tetragonal Ti4Mn [I4/m] by r2SCAN → interband ε2 (0.5 eV) 68, interband ε2 (0.75 eV) 45, interband ε2 (1 eV) 37, interband ε2 (1.25 eV) 23, interband ε2 (1.5 eV) 26, interband ε2 (2 eV) 26
cubic HfPdZn2 [F-43m] by r2SCAN → interband ε2 (0.5 eV) 1.4, interband ε2 (0.75 eV) 33, interband ε2 (1 eV) 43, interband ε2 (1.25 eV) 35, interband ε2 (1.5 eV) 30, interband ε2 (2 eV) 12
rhombohedral Sc4IrCu2Ga [R-3m] by r2SCAN → interband ε2 (3 eV) 10, interband ε2 (5 eV) 13
hexagonal YPd6Ga4 [P-6m2] by r2SCAN → interband ε2 (3 eV) 12, interband ε2 (5 eV) 6.3
tetragonal Mg12ZnIn3 [P4/mmm] by r2SCAN → interband ε2 (3 eV) 5.5, interband ε2 (5 eV) 0.96
hexagonal NbRuB [P-62m] by r2SCAN → interband ε2 (0.5 eV) 47, interband ε2 (0.75 eV) 29, interband ε2 (1 eV) 19, interband ε2 (1.25 eV) 21, interband ε2 (1.5 eV) 23, interband ε2 (2 eV) 31
orthorhombic La2Ni2Al [Immm] by r2SCAN → interband ε2 (3 eV) 14, interband ε2 (5 eV) 5.1
tetragonal Sc2Cu2Ga [P4/mbm] by r2SCAN → interband ε2 (0.5 eV) 44, interband ε2 (0.75 eV) 35, interband ε2 (1 eV) 31, interband ε2 (1.25 eV) 25, interband ε2 (1.5 eV) 17, interband ε2 (2 eV) 17
tetragonal ScTaRu2 [P4/mmm] by r2SCAN → interband ε2 (0.5 eV) 17, interband ε2 (0.75 eV) 22, interband ε2 (1 eV) 22, interband ε2 (1.25 eV) 23, interband ε2 (1.5 eV) 22, interband ε2 (2 eV) 28
Ca2Pd3Sn4 [Cmce] by r2SCAN → interband ε2 (3 eV) 7.6, interband ε2 (5 eV) 6.9
orthorhombic La2Pt5Zn5 [Pmmm] by r2SCAN → interband ε2 (0.5 eV) 105, interband ε2 (0.75 eV) 58, interband ε2 (1 eV) 31, interband ε2 (1.25 eV) 19, interband ε2 (1.5 eV) 15, interband ε2 (2 eV) 12
CaPd2Ge [Pnma] by r2SCAN → interband ε2 (0.5 eV) 50, interband ε2 (0.75 eV) 36, interband ε2 (1 eV) 23, interband ε2 (1.25 eV) 17, interband ε2 (1.5 eV) 16, interband ε2 (2 eV) 16
La4GeSeS2 [P2/m] by r2SCAN+rVV10 → interband ε2 (3 eV) 5.4, interband ε2 (5 eV) 6.0
AuHf4S8 [F-43m] by r2SCAN → interband ε2 (3 eV) 7.6, interband ε2 (5 eV) 3.9
tetragonal SrIr2Ge2 [I4/mmm] by r2SCAN → interband ε2 (0.5 eV) 12, interband ε2 (0.75 eV) 11, interband ε2 (1 eV) 14, interband ε2 (1.25 eV) 17, interband ε2 (1.5 eV) 16, interband ε2 (2 eV) 13
BaSrSi4 [C2221] by r2SCAN → interband ε2 (0.5 eV) 4.8, interband ε2 (0.75 eV) 3.4, interband ε2 (1 eV) 5.1, interband ε2 (1.25 eV) 7.1, interband ε2 (1.5 eV) 28, interband ε2 (2 eV) 24
tetragonal Hf7Bi [I4/mmm] by r2SCAN → interband ε2 (0.5 eV) 63, interband ε2 (0.75 eV) 54, interband ε2 (1 eV) 44, interband ε2 (1.25 eV) 37, interband ε2 (1.5 eV) 28, interband ε2 (2 eV) 18
Sc3Mg3Zn2 [R3m] by r2SCAN → interband ε2 (3 eV) 11, interband ε2 (5 eV) 9.1
tetragonal Ni2RuRh5 [I4/mmm] by r2SCAN → interband ε2 (0.5 eV) 129, interband ε2 (0.75 eV) 99, interband ε2 (1 eV) 81, interband ε2 (1.25 eV) 55, interband ε2 (1.5 eV) 47, interband ε2 (2 eV) 32
FeRuIrAl [F-43m] by r2SCAN → interband ε2 (3 eV) 21, interband ε2 (5 eV) 8.0
Ti2VIr2CuAl2 [P-4m2] by r2SCAN → interband ε2 (0.5 eV) 21, interband ε2 (0.75 eV) 19, interband ε2 (1 eV) 17, interband ε2 (1.25 eV) 19, interband ε2 (1.5 eV) 20, interband ε2 (2 eV) 21
tetragonal Ca2CuAu3Ge4 [P-4m2] by r2SCAN → interband ε2 (3 eV) 12, interband ε2 (5 eV) 6.4
Zr2Ti3S2 [C2/m] by r2SCAN → interband ε2 (3 eV) 16, interband ε2 (5 eV) 8.0
Ba2IrAuZn6 [Fm-3m] by r2SCAN → interband ε2 (0.5 eV) 12, interband ε2 (0.75 eV) 10, interband ε2 (1 eV) 19, interband ε2 (1.25 eV) 6.1, interband ε2 (1.5 eV) 5.9, interband ε2 (2 eV) 12